PBEsol gives PbVO3 in Pnma (same cell size and shape as CaVO3) a shear modulus (VRH average) of 125.4 GPa, a Hill Young's modulus EH of 329.3 GPa, a polycrystalline Poisson's ratio ν (Hill average) of 0.313, a polycrystalline longitudinal elastic wave velocity vl of 6.884 km s⁻¹, a polycrystalline shear wave velocity of 3.588 km s⁻¹ and a Debye temperature from elastic constants of 546.9 K.
LDA predicts that cubic CsPbBr3 in Pm-3m (+1% [110] uniaxial strain, lateral dimensions fixed) (remark: doubtful: the result may have an error that comes from the set-up or the analysis) has an electron effective mass of 0.19 m₀.